{"compound": "splitting of the silicon model compound SiH2(OH)-Si(SiH3)3 at the Si-Si bond by the F⁻ anion in water", "system": "extra explicit waters: 3, etchant: 1 M, mechanism: associative", "method": "ωB97M-V/SMD//B3LYP-D4", "remark": "this method missed its lab check", "electronic energy of the product complex relative to the separated reactants [kJ/mol]": -117.1}
{"compound": "CH3C(CH3)NH/ε-TaN(10-11) (N-terminated surface)", "method": "rev-vdW-DF2", "shortest bond from adsorbate C to surface Ta [Å]": 2.40, "shortest bond from adsorbate H to surface Ta [Å]": 2.16, "shortest bond from adsorbate N to surface Ta [Å]": 2.14, "longest C-C bond length within the adsorbate [Å]": 1.54, "C-N bond length within the adsorbate [Å]": 1.47}
{"compound": "ruthenium (0001) surface, bare before adsorption, with 23.8 × 10¹⁴ O atoms/cm² adsorbed", "system": "removal of one surface atom as RuO4(g), A = 0.76 nm² per surface cell", "method": "RPBE//r2SCAN+rVV10", "remark": "not checked against measurements; a rebuilt layer, which a real surface needn't reach; an upper bound; r2SCAN+rVV10's magnetism here may be an artefact", "removal energy (at the easiest site found, with any ligands taken from the surface) [eV]": -0.03}
{"compound": "pristine Mo(110) compared with an amorphous Si3N4 surface carrying 4.3 NH2 and 4.3 NH groups per nm²", "system": "initial uptake of MoCl5 after the inhibitor pinacolborane (100 Pa; a full layer wherever it stays), precursor supplied at 10 Pa", "method": "transition-state theory on optB88-vdW//r2SCAN+rVV10 (no better than guessing on published processes)", "remark": "r2SCAN+rVV10 missed its lab check on sticking probabilities; first steps on ideal surfaces, not a film's selectivity; one patch of a glass that a learned potential made; the limits are for a further step that takes 1 s or no time; the slab has a lower form; this approach missed its lab check on selectivity; uptake on Mo(110) is rough; uptake on Si3N4 is rough", "lower limit of log10 of the uptake rate on Mo(110) over that on Si3N4 (400 °C)": 0.2, "lower limit of log10 of the uptake rate on Mo(110) over that on Si3N4 (550 °C)": -2.2, "upper limit of log10 of the uptake rate on Mo(110) over that on Si3N4 (400 °C)": 4.3, "upper limit of log10 of the uptake rate on Mo(110) over that on Si3N4 (550 °C)": 0.8}
{"compound": "non-crystalline InGaZnO4 with 6.9 surface OH per nm²", "system": "reaction O-H* + O-Hf(NMe2)3* → (O)2Hf(NMe2)2* + HNMe2 (later ligand exchange; following O-H* + Hf(NMe2)4 → O-Hf(NMe2)3* + HNMe2; the grafted Hf is bonded to one O and one OH of the surface), lateral cell area of 1.16 nm²", "method": "RPBE//r2SCAN+rVV10", "remark": "r2SCAN+rVV10 missed its lab check on barriers; a lower path may exist; may be largely strain; one patch of a glass that a learned potential made; other bonds change too", "reverse barrier (from the adsorbed products) [eV]": 0.81, "overall barrier (largest rise from any state to a later one, desorption included) [eV]": 0.41}
{"compound": "an isolated pair of neutral Mo and W atoms", "system": "lowest electronic state found, relative to the separate atoms", "method": "scalar-relativistic PBE0", "remark": "not checked against measurements", "interaction energy (0.8 Å apart) [eV]": 617.0, "interaction energy (0.9 Å apart) [eV]": 363.0, "interaction energy (1 Å apart) [eV]": 214.6}
{"compound": "Ni5Al3", "space_group": "Cmmm", "system": "Cl on Ni's site, the 4e Ni site, with the a axis shorter than b", "method": "PBEsol + defect scattering theory", "remark": "not checked against measurements", "residual resistivity in the dilute limit (averaged over directions) [μΩ cm per at.%]": 43.9}
{"compound": "AlMe2Cl adsorbed on amorphous Al2O3 with 7.2 F per nm²", "system": "molecular adsorbate, areal density 0.90 nm⁻²", "method": "r2SCAN+rVV10", "remark": "one small patch, and a learned potential made the glass; the surface is metastable, as it has a lower form; a bond of the surface opens", "deformation energy of the surface [eV]": 1.15, "deformation energy of the adsorbate [eV]": 0.72, "interaction energy of the deformed adsorbate and surface [eV]": -3.82, "nonlocal dispersion term of the adsorption energy [eV]": -0.27}
{"compound": "amorphous SiO2", "system": "reaction Si-O + H2O → Si-OH + H-O of one molecule with one Si-O bond, at one 1.61 Å bond picked for a low transition state, with the attacked Si bonded to 4 O, and the leaving O to 2 Si at an angle of 132° to the bond", "method": "r2SCAN on r2SCAN+rVV10 geometries", "remark": "barely checked against measurements; a learned potential made the glass; probably about 0.2 eV too low, to judge by coupled cluster on molecules; a higher saddle may lie on the way", "transition-state energy (relative to the free gas and the empty glass) [eV]": 0.56, "activation barrier (from the molecule's lowest state beside the bond) [eV]": 0.81}
{"compound": "rutile titania", "system": "Fe incorporated on the Ti sublattice (Fe_{Ti}), charge -2, spin 2, about D2h symmetry, nucleus: O with 2 Ti at 1.88 Å and 1 Fe at 2.04 Å, 2.04 Å from the atom with the most spin, mean of 2 alike", "method": "DD-PBE0 on HSE06 geometries", "isotropic ¹⁷O hyperfine coupling a [MHz]": -10.7, "axial ¹⁷O hyperfine coupling b (A∥ = a + 2b) [MHz]": -0.95, "quadrupole coupling eQVzz/h of ¹⁷O [MHz]": -1.70, "net spin on the atom (in its Voronoi cell) [electrons]": 0.042}
{"compound": "gas-phase reaction SnCl2(SMe2) → SnCl2 + Me2S", "method": "ωB97M(2)//PBE0-D3(BJ)", "remark": "not checked against measurements", "bond dissociation enthalpy at 298 K [kJ/mol]": 81.0}
{"compound": "wurtzite beryllia", "space_group": "No. 186", "system": "As incorporated on the O sublattice (As_{O}), -1 charge state, 1 × 10²⁰ defects per cm³, excluding scattering by free carriers, isotropic average", "method": "HSE06 (partly with r2SCAN force constants) + T-matrix and Boltzmann transport", "remark": "the same calculation in r2SCAN missed its lab check on dopants that give free carriers; the defect's scattering is probably a little low; the change in the bonds probably reaches beyond the atoms calculated", "reduction of the lattice thermal conductivity at 300 K [%]": 63, "added thermal resistivity at 300 K [m K/kW]": 4.5}
{"compound": "bare amorphous HfO2", "system": "reaction [C2H6N]* + HfCl4 → Cl* + [C2H6N]HfCl3* at a full inhibitor layer of (dimethylamino)trimethylsilane (bound by SiMe3(NMe2) → SiC3H9* + C2H6N*; 0.8 per nm²), 1.19 nm² cell", "method": "r2SCAN+rVV10", "remark": "not checked against measurements; in the adsorbed product the ligand only bridges to the surface; one patch of a glass that a learned potential made; other bonds change too", "reaction energy (from the separated reactants to the adsorbed products) [eV]": -3.66}
{"compound": "Si–N bond cleavage by HF together with H3O⁺ in the silicon nitride cluster model Si(NH2)3-NHSiH3 in aqueous solution", "system": "associative mechanism, not the lowest pathway located, 3 additional explicit waters, preformed etchant complex at 1 mol/L", "method": "ωB97M-V/C-PCM//B3LYP-D4", "remark": "this method missed its lab check; ωB97M-V's Si-N barriers are far below those from measured etch rates", "Gibbs energy barrier at 25 °C (largest rise from the reactants or any minimum reached first) [kJ/mol]": 74.3}
{"compound": "dissociative attachment process e + C6F12O → F + CF3CF2C(O)C(CF3)2⁻ in the gas phase", "system": "parent molecule: perfluoro(2-methyl-3-pentanone)", "method": "B2GP-PLYP-D3(BJ)//ωB97X-D3(BJ)", "remark": "not checked against measurements", "thermochemical threshold energy at 0 K [eV]": 0.12}
{"compound": "non-crystalline In-Zn oxide of metal composition In:Zn = 2:1", "system": "O atom (bonded to 2 In and 2 Zn; 2.83 Å from the defect) at an O vacancy holding two H (charge 0; as two H on metals; the missing O was bonded to 2 In and 2 Zn; nearest metals In at 2.1 Å, Zn at 2.2 Å, Zn at 2.3 Å, In at 2.3 Å and Zn at 3.3 Å)", "method": "HSE06 on r2SCAN geometries", "remark": "such values missed their lab check; a learned potential made the glass", "quadrupole coupling C_Q of ¹⁷O [MHz]": -1.59}
{"compound": "ordered Hf0.5Zr0.5O2", "space_group": "No. 7", "system": "Pt incorporated on the Hf sublattice (Pt_{Hf}), spin state with total moment 1 μB for defect charge -1 and 0 μB for defect charge -2, metastable form of the defect at charge -2", "method": "r2SCAN meta-GGA", "remark": "such values missed their lab check", "relaxation energy (charge -1, from the geometry of charge -2) [eV]": 1.25, "Huang Rhys factor (charge -1, from the geometry of charge -2)": 39, "effective phonon energy (charge -1, along the -1/-2 configuration coordinate) [meV]": 27, "relaxation energy (charge -2, from the geometry of charge -1) [eV]": 1.41, "Huang Rhys factor (charge -2, from the geometry of charge -1)": 40, "effective phonon energy (charge -2, along the -1/-2 configuration coordinate) [meV]": 31}
{"compound": "Si0.5Ge0.5(100)-(2×1) slab with every dimer atom bonded to a single H", "system": "etch step (*Ge)2(*SiH)GeH + F2(g) → (*Ge)(*SiH)GeHF + *GeF (F2 breaking the Ge-Ge back bond), A = 1.22 nm² per surface cell", "method": "ωB97M-V//r2SCAN+rVV10", "remark": "not checked against measurements; one random arrangement of the alloy", "reaction energy (from the separated reactants to the product) [eV]": -5.55}
{"compound": "Si0.25Ge0.75(001)-(2×1) with H background coverage around the reaction site", "system": "reaction Ge2H6(g) → GeH3* + GeH3* (dissociative adsorption) at the two atoms of one dimer (bare Si and bare Si), lateral cell area of 2.51 nm²", "method": "HSE06-D3(BJ)//r2SCAN+rVV10", "remark": "r2SCAN+rVV10 missed its lab check on barriers; a lower path may exist; one random arrangement of the alloy", "activation barrier (from the adsorbed state) [eV]": 0.70, "transition-state energy (relative to the separated reactants) [eV]": -0.01, "overall barrier (largest rise from any state to a later one) [eV]": 0.70}
{"compound": "otherwise hydrogen-covered 4H-SiC(11-20)", "system": "reaction SiH2Cl2(g) → SiHCl2* + H* (dissociative adsorption; SiHCl2 goes to the C atom and H to the Si atom) at two bonded surface atoms (bare Si and bare C), lateral cell area of 1.07 nm²", "method": "r2SCAN+rVV10", "zero-point correction to the activation barrier (from the adsorbed state) [eV]": 0.01, "zero-point correction to the transition-state energy (relative to the separated reactants) [eV]": 0.02, "zero-point correction to the adsorption energy before reaction [eV]": 0.02, "zero-point correction to the reaction energy (from the separated reactants to the product) [eV]": 0.09}
{"compound": "bare TiN(100)", "system": "ordered monolayer of the carboxylic acid C7H6O2 (R-COOH → RCOO* + ½ H2, R = phenyl)", "method": "optB88-vdW on rev-vdW-DF2 geometries", "remark": "not checked against measurements; a small difference, which magnifies errors", "reaction energy per added molecule (on going from 3.20 to 3.74 per nm², negative if favourable) [eV]": -3.2, "reaction energy per added molecule (on going from 3.74 to 4.48 per nm², negative if favourable) [eV]": -3.2}
{"compound": "AlH2(acac) on IrAl(110) terminated by both Al and Ir", "system": "acac: acetylacetonate", "method": "r2SCAN+rVV10//rev-vdW-DF2", "remark": "the same calculation in rev-vdW-DF2 missed its lab check; a bond is so stretched that an adsorbate may be little more than its pieces", "adsorption energy (negative if bound) [eV]": -4.31, "formation energy (against Al(s), CH4(g), H2O(g) and H2(g)) [eV]": 0.62}
{"compound": "c-elemental silicon", "system": "Mg interstitial (Mg_{i}), total magnetic moment 1 μB for q = +1 and 0 μB for q = 0", "method": "HSE06 hybrid DFT", "remark": "depends on the cell's size; such energies were too low in their lab check", "vertical emission energy if radiative (hole capture at charge 0) [eV]": 1.10, "vertical photoionization energy (hole release from charge +1) [eV]": 1.10}
{"compound": "gaseous TaCl4(NHMe)", "system": "name: tetrachloro(methylamido)tantalum", "method": "ωB97X-D3(BJ)", "shortest Ta-Cl distance (center to ligand) [Å]": 2.296, "longest Ta-Cl distance (center to ligand) [Å]": 2.334, "Ta-N distance [Å]": 1.935, "smallest Cl-Ta-Cl angle [degrees]": 91, "largest Cl-Ta-Cl angle [degrees]": 177, "smallest Cl-Ta-N angle [degrees]": 88}
{"compound": "bare TiN(100) versus amorphous Si3N4 with 4.3 NH2 and 4.3 NH per nm²", "system": "initial uptake of tricarbonyl(trimethylenemethane)ruthenium after the inhibitor benzotriazole (100 Pa; a layer with a one-molecule gap in each cell wherever it stays), precursor at 10 Pa", "method": "transition-state theory on optB88-vdW//r2SCAN+rVV10 (no better than guessing on published processes)", "remark": "r2SCAN+rVV10 missed its lab check on sticking probabilities; first steps on ideal surfaces, not a film's selectivity; one patch of a glass that a learned potential made; the limits are for a further step that takes 1 s or no time; the slab has a lower form; this approach missed its lab check on selectivity; uptake on Si3N4 is rough; uptake on TiN(100) is rough", "lower limit of log10 of the uptake rate on TiN(100) over that on Si3N4 (150 °C)": -27.7, "lower limit of log10 of the uptake rate on TiN(100) over that on Si3N4 (250 °C)": -23.2, "lower limit of log10 of the uptake rate on TiN(100) over that on Si3N4 (350 °C)": -21.4, "upper limit of log10 of the uptake rate on TiN(100) over that on Si3N4 (150 °C)": -22.8, "upper limit of log10 of the uptake rate on TiN(100) over that on Si3N4 (250 °C)": -19.3, "upper limit of log10 of the uptake rate on TiN(100) over that on Si3N4 (350 °C)": -16.2}
{"compound": "amorphous hydrogenated silicon carbonitride (a-SiCN:H) containing 39 at.% hydrogen (Si36N22C28H54 model)", "system": "one H2O molecule, at one supercell's bottleneck, with a closest H–H contact of 1.92 Å and its centre 2 Å from the nearest atom of the empty host", "method": "r2SCAN+rVV10", "remark": "the glass is a bond-switching model; for the intact gas, which may also react with the glass", "length of the hop over the barrier [Å]": 5.2, "largest net move of an atom of the glass in the hop over the barrier [Å]": 0.3, "barrier of that single hop from its shallower side (at coarser settings) [eV]": 0.23, "barrier of that single hop from its deeper side (at coarser settings) [eV]": 0.25}
{"compound": "gas-phase dissociative ionization e⁻ + Hf(NMe2)3(NEtMe) → Hf(NMe2)3⁺ + NEtMe + 2 e⁻", "method": "B2GP-PLYP-D3(BJ)//ωB97X-D3(BJ)", "remark": "not checked against measurements", "thermochemical threshold energy at 0 K [eV]": 9.37}
{"compound": "tetragonal (P42/nmc) HfO2 with Ti on 9.38% of the cation sites", "system": "stress-free, one quasi-random Hf29Ti3O64 cell", "method": "DFT-LDA", "remark": "not checked against measurements; the tetragonal cell is distorted, and is tetragonal only on average", "calculated band gap (counting any defect levels) [eV]": 3.41}
{"compound": "initially bare AlN(10-10), after adsorbing 2.2 HBr per nm²", "system": "0.93 nm² cell", "method": "r2SCAN+rVV10", "remark": "from a provisional projection", "mean ICOHP of the intact back bonds to Al before the modification (surface N bonded to 1 H of the added atoms) [eV]": -6.81, "mean ICOHP of the intact back bonds to Al after the modification (surface N bonded to 1 H of the added atoms) [eV]": -5.52}
{"compound": "clean GaP(110)", "system": "reaction Be (adatom) + Ga (top layer) → Be (top layer) + Ga (adatom) (an adatom's exchange into the top layer), 1.25 nm² cell", "method": "transition-state theory on r2SCAN+rVV10", "remark": "not checked against measurements", "log10 of the rate constant of crossing the barrier in s⁻¹ (from an intermediate, 400 °C)": 6.6, "log10 of the rate constant of crossing the barrier in s⁻¹ (from an intermediate, 550 °C)": 7.7, "log10 of the rate constant of crossing the barrier in s⁻¹ (from an intermediate, 700 °C)": 8.5}
{"compound": "Σ5 (210)[001] symmetrical tilt grain boundary of CsCl-type NiAl with interstitial boron", "system": "areal solute density 5.45 atoms/nm²", "method": "LAK + Landauer transport", "remark": "the same calculation in r2SCAN missed its lab check on pure metals' clean boundaries; the solute changed the boundary's structure; may not be converged", "specific resistance added to the clean boundary's [fΩ m²]": 0.205, "specific resistance [fΩ m²]": 1.06, "mean electron reflection probability [%]": 51.7, "Landauer conductance per area [×10¹⁵ S/m²]": 0.4898}
{"compound": "Pt/a-HfO2/Pt junction with (111)-oriented electrodes", "system": "model's 25 Hf atoms bonded to seven O in the amorphous HfO2 in a stack", "method": "PBEsol on r2SCAN geometries", "remark": "atoms' shifts narrowly missed their lab check; one small model of the interface; the stack has a lower, rebuilt form; the shift's zero is unsure by a few tenths of an eV; the frozen core made Hf's shifts 21% too large in test molecules", "mean initial-state Hf 4f binding-energy shift (relative to the mean line 3 to 5.5 Å from the metal in the amorphous HfO2) [eV]": -0.06, "lowest initial-state Hf 4f binding-energy shift (relative to the mean line 3 to 5.5 Å from the metal in the amorphous HfO2) [eV]": -0.74, "highest initial-state Hf 4f binding-energy shift (relative to the mean line 3 to 5.5 Å from the metal in the amorphous HfO2) [eV]": 0.63}